First-principles data

Zn2HfO4 (space group C2/m, monoclinic) by DFT (PBEsol) -> directionally averaged hole effective mass (harmonic mean) 1.036 m_e
Ba2SrAl2As4 (space group C2/m) by GAM (remark: doubtful) -> directionally averaged hole effective mass (harmonic mean) 0.590 m_e
CsRbCd2P2 (space group P-3m1, trigonal) by DFT (PBEsol) -> directionally averaged hole effective mass (harmonic mean) 0.078 m_e, shear modulus (VRH average) 20.42 GPa, Young's modulus E in the Hill approximation 50.57 GPa, stiffness matrix element C11 87.75 GPa, stiffness matrix element C12 32.43 GPa
RbKZnGe (space group Amm2, orthorhombic) by DFT (PBEsol) -> directionally averaged hole effective mass (harmonic mean) 1.073 m_e, shear modulus (VRH average) 7.91 GPa, Young's modulus E in the Hill approximation 20.50 GPa, ν_H 0.295, polycrystalline longitudinal sound velocity 2.825 km s⁻¹, transverse wave speed c_T in a polycrystalline solid 1.524 km s⁻¹
Zn3HgS2Se2 (space group C2, monoclinic) by DFT (PBEsol) -> directionally averaged hole effective mass (harmonic mean) 0.238 m_e, shear modulus (VRH average) 26.30 GPa, Young's modulus E in the Hill approximation 69.80 GPa, highest phonon frequency at q = 0 for the cell used in the calculation 310.7 cm^-1, enthalpy of mixing ΔH_mix from the I-42d end members Hg2SSe and Zn2SSe 8.685 meV atom⁻¹, ν_H 0.327
Rb2Na4AsP (space group Pmm2, orthorhombic) by HLE16 (remark: doubtful) -> directionally averaged hole effective mass (harmonic mean) 1.457 m_e
BeTl2SiTe4 (space group I-42m, tetragonal) by r²SCAN+SOC -> directionally averaged hole effective mass (harmonic mean) 0.501 m_e
Rb2GeBr2I2 (space group I4/mmm, tetragonal) by DFT (PBEsol) -> directionally averaged hole effective mass (harmonic mean) 0.147 m_e, shear modulus (VRH average) 6.94 GPa, Young's modulus E in the Hill approximation 18.25 GPa, stiffness matrix element C11 41.44 GPa, stiffness matrix element C12 7.78 GPa
TiGe2O6 (space group C222, orthorhombic) by revTPSS (remark: doubtful) -> directionally averaged hole effective mass (harmonic mean) 3.391 m_e
Ba2CN2BrI (space group P1, triclinic) by hybrid DFT (HSE06) -> directionally averaged hole effective mass (harmonic mean) 1.523 m_e
Mg5STe2Se2 (space group Cm, monoclinic) by TASK -> directionally averaged hole effective mass (harmonic mean) 0.692 m_e
Y2CdMgAs2O2 (space group P-4m2, tetragonal) by DFT (LDA) -> directionally averaged hole effective mass (harmonic mean) 0.389 m_e
Ag2SiTe3 (space group P2_1/c, monoclinic) by EV93 (remark: doubtful) -> directionally averaged hole effective mass (harmonic mean) 0.622 m_e
AsSeCl (space group P3m1, trigonal), nanosheet, 1L by PBEsol+D3(BJ)+SOC -> directionally averaged hole effective mass (harmonic mean) 0.745 m_e
MgHgTe2 (space group Pmn2_1, orthorhombic) by DFT (PBEsol) -> directionally averaged hole effective mass (harmonic mean) 0.401 m_e, shear modulus (VRH average) 12.64 GPa, Young's modulus E in the Hill approximation 34.21 GPa, ν_H 0.353, polycrystalline longitudinal sound velocity 3.079 km s⁻¹, transverse wave speed c_T in a polycrystalline solid 1.468 km s⁻¹
Ag2InBSe4 (space group I-4) by DFT (r2SCAN) -> directionally averaged hole effective mass (harmonic mean) 0.678 m_e
PbF3 (space group Fm-3m, cubic) by DFT (r2SCAN) -> directionally averaged hole effective mass (harmonic mean) 0.890 m_e
Rb8SiGeO8 (space group P1, triclinic) by DFT (PBEsol) (remark: doubtful) -> directionally averaged hole effective mass (harmonic mean) 5.786 m_e
CdAt2 (space group P-3m1) by TPSS -> directionally averaged hole effective mass (harmonic mean) 0.558 m_e
CuAl2PSe2 (space group F222, orthorhombic) by optB88-vdW -> directionally averaged hole effective mass (harmonic mean) 0.455 m_e
LaYMo2N6 (space group Pm, monoclinic) by hybrid DFT (HSE06) (remark: doubtful) -> directionally averaged hole effective mass (harmonic mean) 1.408 m_e
ZnCdGaNO2 (space group P2_1, monoclinic) by DFT (PBEsol) -> directionally averaged hole effective mass (harmonic mean) 0.999 m_e, enthalpy of mixing ΔH_mix from the Cmc21 end members Zn2GaNO2 and Cd2GaNO2 0.597 meV atom⁻¹
Cs2LiAgTiTe4 (space group P2, monoclinic) by DFT (PBEsol) -> directionally averaged hole effective mass (harmonic mean) 1.209 m_e, enthalpy of mixing ΔH_mix from the C222 end members Cs2Li2TiTe4 and Cs2Ag2TiTe4 0.965 meV atom⁻¹
BaAg2SiSe2Te2 (space group Fmm2, orthorhombic) by SCAN -> directionally averaged hole effective mass (harmonic mean) 0.409 m_e
RbCl2F (space group P4/mmm, tetragonal) by EV93 (remark: doubtful) -> directionally averaged hole effective mass (harmonic mean) 2.756 m_e
Cu2ZnCl4 (space group I-42m, tetragonal) by SOGGA -> directionally averaged hole effective mass (harmonic mean) 1.771 m_e
InSiS3 (space group C2/m, monoclinic) by r²SCAN+rVV10 (remark: doubtful) -> directionally averaged hole effective mass (harmonic mean) 1.008 m_e
CdHg2S3 (space group Cc, monoclinic) by DFT (r2SCAN) -> directionally averaged hole effective mass (harmonic mean) 0.126 m_e
Cd2Hg2ZnS5 (space group Cm, monoclinic) by DFT (r2SCAN) -> directionally averaged hole effective mass (harmonic mean) 0.258 m_e
MgGa2SeSTe2 (space group P1, triclinic) by DFT (LDA) -> directionally averaged hole effective mass (harmonic mean) 0.724 m_e
Hf3ZrPt4Ga2Bi2 (space group C2, monoclinic) by DFT (PBEsol) -> directionally averaged hole effective mass (harmonic mean) 0.398 m_e, enthalpy of mixing ΔH_mix from the I-42d end members Zr2Pt2GaBi and Hf2Pt2GaBi -0.440 meV atom⁻¹
Fr2ThI6 (space group P-3m1, trigonal) by rev-vdW-DF2 (remark: doubtful) -> directionally averaged hole effective mass (harmonic mean) 1.233 m_e